Calculated properties

With GGA-PBE, we obtain for WMo6C7 (space group Cm) ((100) in-plane biaxial strain of +2%) a lattice constant a of 7.513 Å, a unit cell dimension b of 2.976 Å, a c-axis length of 13.47 Å, a density ρ of 9.309 g/cm3, an average nearest-neighbour interatomic distance of 2.185 Å and a shortest W nearest-neighbour distance of 2.181 Å.

Calculations on TaNbO5 (space group P1) with r²SCAN yield a lattice constant a of 7.021 Å, a unit cell dimension b of 7.148 Å, a c-axis length of 7.233 Å, a density ρ of 6.536 g/cm3 and an average nearest-neighbour interatomic distance of 1.923 Å.

Calculations on AuPdSn2 (space group P-31m) (at 4 GPa) with GGA-PBEsol yield a lattice constant a of 7.121 Å, a c-axis length of 5.531 Å, a density ρ of 11.09 g/cm3, an average nearest-neighbour interatomic distance of 2.739 Å, a shortest Au nearest-neighbour distance of 2.737 Å and a longest Au–X distance (X = first-shell neighbor) of 2.765 Å.

Calculations on TiSe (space group P6_3/mmc) ((0001) in-plane biaxial strain of -1.2%) with GGA-PBEsol yield a lattice constant a of 3.317 Å, a c-axis length of 6.813 Å, a density ρ of 6.488 g/cm3, an average nearest-neighbour interatomic distance of 2.563 Å, a shortest Ti nearest-neighbour distance of 2.563 Å and a longest Ti–X distance (X = first-shell neighbor) of 2.563 Å. Experiment gives unstrained TiSe (NiAs type (B8), P63/mmc) a = 3.56, c = 6.22 Å.